Simulation summary

Crystal, Space group, System, Theory, Remark, Result
SiO2, -, "recoiling Si atom, 180-atom α-quartz-type supercell at 0 K, 46.9 eV transferred to a primary knock-on atom with 4 bonded O neighbors, impulse tilted approx. 3° from [0001] and 42° from the direction toward one of them, O atom at forward distance 4.3 Å and perpendicular distance 0.9 Å, individual trajectory", r²SCAN, not checked against measurements, energy stored in the relaxed damage 17.69 eV
WSe2, -, "recoiling W atom, 2H polytype, coordinated by 6 Se, 150-atom supercell, T = 0 K, r2SCAN+rVV10 lattice parameters, recoil direction about 3° from [0001] and 48° from the direction to a bonded neighbor, impact parameter 0.2 Å with the Se atom 4.9 Å ahead", r2SCAN molecular dynamics, "not checked against measurements; run without spin, though a magnetic state lies lower", energy stored in the relaxed damage (after a recoil of 17.2 eV) 8.15 eV
cubic BN, "F-43m, No. 216", "recoiling N atom, single 32.6 eV recoil event, 4 B nearest neighbours, 184-atom supercell at 0 K, initial velocity ~3° from [111] and 68° from the vector to one of those neighbours, aimed to miss the B atom 4.7 Å ahead by 0.2 Å", HSE06 on r2SCAN geometries, not checked against measurements, energy stored in the relaxed damage 14.46 eV
Sb2Te3, -, "recoiling Te atom, tetradymite structure, bonded to 3 Sb, 140-atom cell at 0 K, at r2SCAN+rVV10's lattice, kicked along [0.09 0.91 -1 0.08], 16° from pointing at a bonded neighbour, on a line that passes 0.8 Å from the Sb atom 2.9 Å ahead", r2SCAN molecular dynamics, not checked against measurements, energy stored in the relaxed damage (after a recoil of 17.2 eV) 1.11 eV
cubic GaP, "F-43m, No. 216", "recoiling Ga atom, E_recoil = 13.1 eV, single run, T = 0 K, N = 144 atoms, CN = 4 (P), PKA direction [-1 1 0.2], 43° off the PKA→P bond vector, impact parameter b = 0.5 Å to Ga 3.8 Å ahead", HSE06 on r2SCAN geometries, not checked against measurements, energy stored in the relaxed damage 6.54 eV
Si2N2O, -, "recoiling Si atom, sinoite structure, c < b < a, PKA bonded to 3 N and 1 O, 200-atom cell, 0 K, recoil along [-0.25 0.69 1], 46° from the nearest bond direction, impact parameter 0.5 Å to the O atom 3.3 Å ahead, single trajectory at E_PKA = 46.9 eV", PBEsol on r2SCAN geometries, not checked against measurements, energy stored in the relaxed damage 7.47 eV
cubic AlSb, "F-43m, No. 216", "recoiling Al atom, E_PKA = 18.8 eV, one run, T = 0 K, 144 atoms, CN = 4 (Sb), initial velocity along [-1 -0.72 0.65], 11° off the PKA→bonded neighbor vector, impact parameter b = 0.5 Å to Sb 2.6 Å ahead", PBEsol on r2SCAN geometries, "not checked against measurements; run without spin, though a magnetic state lies lower", energy stored in the relaxed damage 3.49 eV
InGaZnO4, -, "recoiling O atom, Ga/Zn-ordered layered cell with b shortest and c longest, coordinated by 2 Ga and 2 Zn, 182-atom cell at 0 K, launched roughly opposite one of its bonds (≈3° off), 62° off the closest bond direction, 102° to c, missing the O atom 4.2 Å downrange by 1.0 Å, one MD trajectory at 15.7 eV recoil energy", r²SCAN, not checked against measurements, energy stored in the relaxed damage 5.98 eV
HfO2, -, "recoiling Hf atom, baddeleyite-type P2_1/c (a < b < c, β = 99°), 7-fold coordinated by O, 192 atoms, T = 0 K, PKA direction [-1 0.71 -0.52], 22° from the direction toward a bonded neighbour, passing 0.8 Å from the O atom 4.9 Å ahead, one run at E_PKA = 32.6 eV", HSE06 on r2SCAN geometries, not checked against measurements, energy stored in the relaxed damage 4.98 eV